DFT results

| compound | case | functional | remark | result |
|---|---|---|---|---|
| freestanding HfO2 membrane with (-101) faces and 8 cation layers, derived from the monoclinic P21/c polymorph | 1 added O (peroxo) per side per 35 Å² cell | r²SCAN+rVV10 | not checked against measurements | cation interlayer distance d_1,2, counted from the surface and averaged over the two sides of the slab 1.826 Å; cation interlayer distance d_2,3, counted from the surface and averaged over the two sides of the slab 2.024 Å; cation interlayer distance d_3,4, counted from the surface and averaged over the two sides of the slab 1.988 Å; cation interlayer distance d_4,5, counted from the surface and averaged over the two sides of the slab 1.967 Å |
| Pca21-phase HfO2 doped with 3.12% La and 3.12% Al (cation-site basis) and containing 1.56% compensating O vacancies (O-site basis) | zero stress, single Hf30LaAlO63 SQS, single domain, axis 1 ∥ long axis, axis 3 ∥ P (fluorite reference) | LDA | not checked against measurements | piezoelectric strain coefficient d33 -3.8 pm/V; piezoelectric strain coefficient d31 -1.2 pm/V; piezoelectric strain coefficient d32 -2.5 pm/V; piezoelectric strain coefficient d15 -2.0 pm/V; piezoelectric strain coefficient d24 5.6 pm/V; effective piezoelectric coefficient d33,f of a clamped film along c -4.98 pm/V |
| entrance-channel complex of the gas-phase TaCl5 + CH3OH → Ta(CH3O)Cl4 + HCl protolysis | in the singlet electronic state | PW6B95-D3(BJ)//ωB97X-D3(BJ) | not checked against measurements | enthalpy relative to the separated reactants at 298 K -83.3 kJ mol⁻¹ |
| model SiOCH: methylated a-SiO2, 2.8 Si-CH3 nm⁻², 1.4 OH nm⁻² | reaction O-H* + BCl3 → O-BCl2* + HCl, in-plane cell area 1.45 nm² | rev-vdW-DF2//r²SCAN+rVV10 | not checked against measurements; one patch of a glass that a learned potential made; the slab may have a lower form | ΔE_rxn (separated reactants → adsorbed products) -0.74 eV; overall reaction energy, separated reactants to separated products -0.62 eV; ΔE_des (gaseous product) 0.12 eV |
| gaseous MoBr5⁻ | triplet, anion of: molybdenum pentabromide | ωB97X-D3(BJ) | - | Mo partial atomic charge (Hirshfeld) 0.41 e; lowest Hirshfeld partial charge on any Br atom -0.38 e; maximum Hirshfeld atomic charge q_max(Br) -0.22 e; Hirshfeld spin on Mo 1.67; minimum Hirshfeld atomic spin population ρs(Br) 0.04; highest Hirshfeld spin population among the bromine atoms 0.11 |
| H2S adsorbed on the bare (110) facet of Mo | molecular adsorption, coverage 0.89 nm⁻² | rev-vdW-DF2 | at best metastable, as a reacted form is lower in r2SCAN+rVV10 | closest bonding distance of adsorbate S to surface Mo 2.45 Å |
| vacuum-separated ZrO2 (011) slab containing 8 cation planes and constructed from the non-centrosymmetric orthorhombic structure (space group Pca2_1) | polarization along c, 2 F⁻ adsorbed on the positive surface and 2 O replaced by F on the negative surface per 38 Å² cell | PBEsol on r²SCAN+rVV10 geometries | not checked against measurements; it may have no barrier to the lower form; only metastable | ΔE_vac (P+ surface minus P− surface) 0.27 eV |
| gaseous ZnMe2(OMe2) | name: (dimethyl ether)dimethylzinc | ωB97M-V//ωB97X-D3(BJ) | not checked against measurements | vertical ionization energy 8.85 eV; IP_ad 7.96 eV |
| self-trapped holes (a peroxide at charge +2) in amorphous Ga-Zn oxide (Ga:Zn = 1:2) | on atoms within a few Å of an O site at the top of the valence band, originally bonded to Zn at 1.86 Å, Zn at 1.87 Å, Zn at 1.87 Å | HSE06 (relaxed in HSE06) | a learned potential made the glass; not checked against measurements, and a related check on crystals missed; one site in one model; the holes would rather be in the valence band | correlation energy U including structural relaxation 0.52 eV |
| amorphous Ga2O3 | H atom (neighbours Ga at 1.58 Å (which has 3 O), Ga at 1.73 Å (5 O); nearest O at 2.46 and 2.48 Å) at an O vacancy holding one H (charge 0; as H on metal; the missing O was bonded to 3 Ga; nearest metals Ga at 2.2 Å, Ga at 2.4 Å, Ga at 2.6 Å, Ga at 3.1 Å and Ga at 3.3 Å) | LAK on r²SCAN geometries | a learned potential made the glass; this form is never the stable one in HSE06 | s-projected atomic spin population (PAW sphere) 0.003 electrons |
| an O vacancy with added H near the interface of amorphous HfO2 on monolayer WSe2 | 2.0 Å into the amorphous HfO2 from interface 1 | r²SCAN+rVV10 | one site in one model; not checked against measurements | energy released on binding a free H atom, with the defect in charge state +1 both before and after 3.80 eV |
| HCl adsorbed on a bare ZrN(100) slab | coverage 0.73 per nm², reacted: split into Cl (on Zr) and H (on Zr), 1 Cl-H bond opened | RPBE | the same calculation in r2SCAN+rVV10 missed its lab check; the program warned about an electronic state | adsorption energy with surface reaction, referenced to the gas-phase molecule (exothermic negative) -2.04 eV |